Task: estimate the HSE06 result for TiNbMoAl (P4mm, no. 99).
Answer: near-Fermi-level density of states (DOS, window half-width ≈ 0.2 eV) 0.295 states/eV per atom, mean carrier speed at the Fermi energy 2.968 10⁵ m/s, G_Hill 83.51 GPa, polycrystalline Young's modulus (Hill) 214.7 GPa, C11 296.4 GPa and C12 112.1 GPa

Task: estimate the r²SCAN result for Zn₂Sb₂O₇ (C2/m, no. 12).
Answer: calculated direct band gap 2.535 eV

Task: estimate the LDA result for NaLiSn₂Br₆ (R3, no. 146).
Answer: directional harmonic mean hole mass ⟨1/mh*⟩⁻¹ 1.145 m0

Q: What does GGA-PBEsol give for BaSr₂O₃ (Cmcm, no. 63)?
A: The formation energy per atom is -2.67 eV per atom.

Q: What does HSE06 give for LaLu₂In₃ (P4/mmm, no. 123)?
A: The near-Fermi-level density of states (DOS, window half-width ≈ 0.2 eV) is 0.471 states/eV per atom, the G_Hill is 29.06 GPa, the polycrystalline Young's modulus (Hill) is 74.72 GPa, the C11 is 73.21 GPa, the C12 is 52.81 GPa and the C13 is 47.24 GPa.

Task: estimate the r²SCAN result for orthorhombic tridymite (SiO₂) (C222₁, no. 20) (+1% biaxial strain parallel to (001)).
Answer: minimum optical phonon frequency ω_min at the Γ point (imaginary modes negative) 49.88 cm-1

Task: estimate the HSE06 result for Ca₂Cu₂AsSb (P6̄m2, no. 187).
Answer: bulk modulus 59 GPa

Task: estimate the GGA-PBEsol result for Hg₃Zn₂SeTe₄ (R3m, no. 160).
Answer: calculated bandgap energy 0.00 eV

Q: What does GGA-PBEsol give for SnPbTi₂O₆ (I4mm, no. 107)?
A: The directional harmonic mean hole mass ⟨1/mh*⟩⁻¹ is 0.551 m0, the G_Hill is 40.16 GPa, the polycrystalline Young's modulus (Hill) is 101.8 GPa, the highest zone-center phonon frequency of the computed cell is 823.0 cm-1 and the mixing energy relative to PbTiO₃ and SnTiO₃ in the P4mm structure is -1.183 meV atom⁻¹.

Q: What does evGW@r2SCAN give for Ag2BrI (P42cm)?
A: The calculated direct band gap is 3.925 eV.

Task: estimate the HSE06 result for La₆InAgZn₄ (I4/mmm, no. 139) (+1.2% [001] uniaxial strain).
Answer: atomic volume 28.0 Å³/atom

Task: estimate the PET-OMat-S (machine-learned potential) result for Hf₃Ru₂Co (P4/mmm, no. 123).
Answer: formation energy per atom -0.65 eV per atom